Calculated properties

At the vdW-DF2 level, trigonal HfNbWC<sub>3</sub> in No. 156 shows a density of electronic states g(E) within roughly 0.2 eV on either side of the Fermi level of 0.353 states/eV per atom.
According to HSE, the (100) surface of ScGeTaO6 in P42nm (7.0 Å film) has a computed E<sub>g</sub>^dir of 4.491 eV.
According to HSE, substitutional barium on the strontium site (Ba<sub>Sr</sub>) (site 3 of 3) in orthorhombic ordered Sr<sub>0.75</sub>Ca<sub>0.25</sub>FeO<sub>3</sub> in No. 38 (1/6 substitution) has a substitution energy of 0.58 eV.
At the GGA-PBEsol level, the neutral copper interstitial (Cu<sub>i</sub>) in brownmillerite-type Sr<sub>2</sub>MnGaO<sub>5</sub> (36-site supercell) shows a density of electronic states g(E) within roughly 0.4 eV on either side of the Fermi level of 0.067 states/eV per atom, a spin polarization near the Fermi level of 44.44 %, a cell spin magnetic moment of 16.99 μB and a highest spin moment of any atom of 3.498 μB.
According to r²SCAN+rVV10, SrTiP2O8 in C2/c has a computed max. energy gap near E<sub>F</sub> of 3.236 eV and a computed electronic gap between occupied and empty levels of 3.236 eV. As measured, SrTiP2O8 (phase not stated) has an optical gap of 3.6 eV (UV absorption edge, UV-Vis absorption).
At the HSE level, the rhombohedral ScMoO<sub>2</sub>(10-10) surface in No. 166 (t<sub>film</sub> = 4.4 Å) (remark: doubtful) shows a density of electronic states g(E) within roughly 0.2 eV on either side of the Fermi level of 0.210 states/eV per atom.
According to BEEF-vdW, monoclinic Co<sub>4</sub>Pt<sub>4</sub>NiRh<sub>5</sub> in No. 6 (remark: doubtful: it includes the strain energy of another functional's geometry) has a formation enthalpy of 0.07 eV atom⁻¹.
According to r²SCAN+rVV10, the orthorhombic BaMgS<sub>2</sub>(001) surface in No. 62 (t<sub>film</sub> = 20.7 Å) has a computed band gap of 2.56 eV.
At the LDA level, Al2AsSb in P3m1 shows a hole effective mass m<sub>h</sub>* harmonically averaged over directions of 0.231 mₑ.
At the r²SCAN+rVV10 level, monoclinic Ca<sub>3</sub>Sn<sub>5</sub>GeP<sub>6</sub> in No. 8 shows a calculated density of 4.542 g/cc, an average nearest-neighbor distance ⟨d<sub>NN</sub>⟩ of 2.684 Å, a cell parameter a of 6.939 Å, a lattice constant b of 12.02 Å, a lattice parameter c of 8.830 Å and a conventional unit cell angle β of 105.2 deg.
According to PET-OMAD-S (machine-learned potential), rhombohedral Ba<sub>3</sub>Au in No. 166 has a lowest zone-center optical phonon frequency (negative if imaginary) of 22.53 cm⁻¹.
According to HSE12s, rhombohedral GaAlSe<sub>3</sub> in No. 161 has a computed max. energy gap near E<sub>F</sub> of 1.053 eV and a computed electronic gap between occupied and empty levels of 1.053 eV.